Simulation summary

RhSi (Pnma), Cu on Si's site
functional: r2SCAN
remark: not checked against measurements
solution energy of Cu relative to bulk Cu and bulk Si: 2.50 eV

an extra Fe atom in organosilicate glass (SiCOH) with two methyl groups to three Si, charge 0, mean over cells' lowest sites
functional: DD-PBE0 on r2SCAN geometries
remark: not checked against measurements; the glass is a bond-switching model
solution energy with a gas-phase Fe atom as reference: -0.57 eV

TiC (Fm$\bar{3}$m), Na incorporated on the Ti sublattice
functional: PBEsol on r2SCAN geometries
remark: not checked against measurements
solution energy of Na relative to bulk Na and bulk Ti: 8.06 eV

VN (P$\bar{6}$m2), Pt incorporated on the vanadium sublattice
functional: PBEsol on r2SCAN geometries
remark: not checked against measurements
solution energy of Pt relative to bulk Pt and bulk V: 6.08 eV

MgAl$_{2}$O$_{4}$ in non-crystalline form, one Ar atom, at one cell's lowest site, centred 2.61 Å from the nearest atom of the undisturbed glass, closest contact Ar to O 2.78 Å
functional: r2SCAN on r2SCAN+rVV10 geometries
remark: not checked against measurements; a learned potential made the glass
incorporation energy relative to the isolated gas species (negative if bound): 0.83 eV

WC (P$\bar{6}$m2), Re incorporated on the W sublattice, rich limits set by the pure elements or spontaneous vacancies, ignoring other compounds
functional: RPBE on r2SCAN geometries
remark: not checked against measurements
dissolution energy of Re from bulk Re (W-rich): 0.14 eV
dissolution energy of Re from bulk Re (C-rich): -0.27 eV

Al3Sc (Pm-3m), Be on Al's site, rich limits set by the pure elements or spontaneous vacancies, ignoring other compounds
functional: RPBE on r2SCAN geometries
remark: not checked against measurements
dissolution energy of Be from bulk Be (Al-rich): 0.68 eV
dissolution energy of Be from bulk Be (Sc-rich): 0.10 eV

Mo$_{3}$Si (Pm$\bar{3}$n), Bi incorporated on the Si sublattice
functional: r2SCAN
remark: not checked against measurements
solution energy of Bi relative to bulk Bi and bulk Si: 3.84 eV

HfN (Fm$\bar{3}$m), Sn incorporated on the N sublattice
functional: RPBE on r2SCAN geometries
remark: not checked against measurements
Sn impurity formation energy, referenced to bulk Sn and N$_{2}$: 9.85 eV

Ni$_{3}$Si (Pm$\bar{3}$m), Be incorporated on the Ni sublattice, rich limits set by the pure elements or spontaneous vacancies, ignoring other compounds
functional: RPBE on r2SCAN geometries
remark: not checked against measurements
dissolution energy of Be from bulk Be (Ni-rich): -0.25 eV
dissolution energy of Be from bulk Be (Si-rich): -0.81 eV

NbSi$_{2}$ (P6$_{2}$22), Li interstitial
functional: PBEsol on r2SCAN geometries
remark: not checked against measurements
E$_{sol}$(Li) vs. bulk Li: 2.39 eV

TiSi (Pnma), P at a vacancy trap on the Ti sublattice, P next to 2 Si and 6 Ti, one Si atom moved from its own site to a site of Ti, including the vacancy's formation, P taken from PH3 with release of H2, removed Ti referred to the pure element
functional: PBEsol on rescaled r2SCAN geometries
remark: not checked against measurements
solution energy without ZPE correction: 3.09 eV
heat of solution with the ZPE correction calculated in r2SCAN: 2.91 eV